Simulation summary

Formula & Space group & Theory & Remark & Result \\
\hline
SnGeSSe & R3m, no. 160 & DFT-LDA & without LO-TO splitting & top optical phonon 213 cm-1 \\
Ta4WHfC6 & P3m1 & r²SCAN+rVV10 & doubtful: it includes the strain energy of another functional's geometry & energy of formation -0.66 eV/atom \\